Computed values

compound, symmetry, system, method, remark, result
Al₂Cr₃MoC₂, "P3m1, No. 156", "biaxial ε_∥ = -0.5%, (101̄0) plane", GGA-PBEsol, -, DOS within ~0.2 eV of E_F 0.738 states/eV per atom; ΔE vs. the undeformed cell 0.772 meV atom⁻¹; mean in-plane normal stress in the tension-positive convention -2.245 GPa
InCu₃Au₄, "I4/mmm, No. 139", "uniaxial ε_[100] = +2.4%, ε_⊥ = 0", r²SCAN, -, DOS within ~0.2 eV of E_F 0.325 states/eV per atom; longitudinal stress in uniaxial tension (+) or compression (−) 3.621 GPa
Ag₁₂Mn₃Sc, "P4/mmm, No. 123", -, GGA-PBEsol, not the ground state, DOS within ~0.4 eV of E_F 0.683 states/eV per atom; spin polarisation near the Fermi level -50.70 %; maximum atom-resolved spin moment 4.064 μ_B
Ni₆FeCo₂, "C2/m, No. 12", -, HSE, -, heat of formation -0.2 eV atom⁻¹
ordered MgTe₀.₂Se₀.₈, "Immm, No. 71", "biaxial ε_∥ = -1%, (100) plane", vdW-DF, -, directionally averaged hole effective mass (harmonic mean) 0.471 m_e
Sc₂SbPO₆, "R3m, No. 160", -, HSE, -, heat of formation -2.6 eV atom⁻¹
TeSe3O8, Pm, +1% uniaxial strain along [010], r2SCAN+D3(BJ), -, strong optical absorption onset E_onset at 10 μm⁻¹ 4.308 eV; optical reflectance for 589 nm light 14.16 %; 589 nm refractive index 2.207; imaginary refractive index (589 nm) 0.000; 193 nm refractive index 2.164; imaginary refractive index (193 nm) 1.506
In4GaSb2As3, Cm, -, MACE-MPA-0 (machine-learned potential), -, V/N 31 Å3/atom